orthorhombic SnGe3B12 in #46
functional: HSE06 hybrid DFT
computed least direct gap: 2.16 eV
density: 4.40 g/cm³

BeIn2Te4 in I-4
functional: HSE06 hybrid DFT
computed least direct gap: 1.76 eV

monoclinic Bi2Mg4K2TeSe in #4
functional: HSE06 hybrid DFT
computed least direct gap: 1.82 eV

monoclinic BeSiB2S6 in #5
functional: HSE06 hybrid DFT
computed least direct gap: 3.05 eV

monoclinic Bi2AsS2 in #12
functional: HSE06 hybrid DFT
computed least direct gap: 0.68 eV

monoclinic SnZnCu2Te2Se2 in #5
functional: HSE06 hybrid DFT
computed least direct gap: 0.60 eV

RuBeSi in I4mm
functional: HSE06 hybrid DFT
computed least direct gap: 1.33 eV

cubic HfTe2O6 in #205
functional: r2SCAN+rVV10
computed least direct gap: 3.94 eV

RbCuS2 in Cmcm
functional: HSE06 hybrid DFT
computed least direct gap: 2.12 eV

YCuZnAs2 in P3m1
functional: HSE06 hybrid DFT
computed least direct gap: 1.21 eV
computed band gap with spin-orbit coupling: 0.46 eV
density: 6.19 g/cm³
energy above competing phases: -27 meV/atom

tetragonal K5O2Br3 in #123
functional: HSE06 hybrid DFT
computed least direct gap: 3.40 eV

GePS in Pnna
functional: HSE06 hybrid DFT
computed least direct gap: 2.75 eV

trigonal gallium aluminum selenide GaAl3Se4 in #156
functional: HSEsol
computed least direct gap: 2.79 eV
computed band gap with spin-orbit coupling: 1.98 eV
density: 3.84 g/cm³
energy above competing phases: 46 meV/atom

C2ON2 in Pbcn
functional: HSE06 hybrid DFT
computed least direct gap: 6.68 eV

orthorhombic germanium monotelluride in #36
functional: HSE06 hybrid DFT
computed least direct gap: 1.33 eV

Na2Al4O7 in P-1
functional: r2SCAN meta-GGA
computed least direct gap: 4.80 eV

pyrochlore yttrium pyrogermanate in #227
functional: HSE06 hybrid DFT
computed least direct gap: 5.31 eV

cubic lead metasilicate in #221
functional: r2SCANh
computed least direct gap: 4.36 eV
computed band gap with spin-orbit coupling: 2.95 eV
density: 9.29 g/cm³
energy above competing phases: 421 meV/atom
experiment: PbSiO3 (P2/c): density 6.49 g/cm³ (crystalline)

orthorhombic nitrosyl tetrafluoroborate in #62
functional: HSE06 hybrid DFT
computed least direct gap: 4.99 eV

cubic germania in #217
functional: HSE06 hybrid DFT
computed least direct gap: 5.87 eV
computed band gap with spin-orbit coupling: 5.83 eV
density: 2.81 g/cm³
energy above competing phases: 26 meV/atom
experiment: GeO2 (amorphous): optical gap 5.63 eV; GeO2 (rutile, P42/mnm): band gap 4.6 eV, density 6.286 g/cm³ (293 K, X-ray)

monoclinic zirconium tin oxide ZrSn3O8 in #13
functional: HSE06 hybrid DFT
computed least direct gap: 3.96 eV

WSiP3 in R3m
functional: HSE06 hybrid DFT
computed least direct gap: 0.92 eV

tetragonal thallium bismuth telluride Tl9BiTe6 in #87
functional: HSE06 hybrid DFT
computed least direct gap: 0.89 eV

trigonal lead mercury selenide PbHgSe2 in #156
functional: HSE06 hybrid DFT
computed least direct gap: 1.10 eV